First-principles data

According to ωB97X-D3(BJ), gaseous SnCl3(hfac)⁻ (doublet, anion of: trichloro(hexafluoroacetylacetonato)tin) has a smallest chlorine–tin–oxygen angle of 86 deg, a maximum Cl-Sn-O angle of 172 deg and a θ_O-Sn-O of 88 deg.